bare (111)-oriented copper surface, surface Cu atom (bonded to 9 Cu, and to Cl of the adsorbate; 0.1 Å above the adsorbate-free surface's top heavy atom; one of 6 alike) beside the adsorbed product of the step SiH2Cl* → SiH2* + Cl* (earlier: SiH2Cl2 dissociates at its bond to Cl), coverage 1.14 per nm² / PBEsol ΔSCF on r2SCAN+rVV10 geometries (remark: its lab check passed, but had no case like this; the product may have lower forms) / core-level Cu 2p3/2 binding energy (from the Fermi level, calibrated to one measured line): 932.55 eV / core-level Cu 2p3/2 binding-energy shift (relative to the substrate's own line): -0.26 eV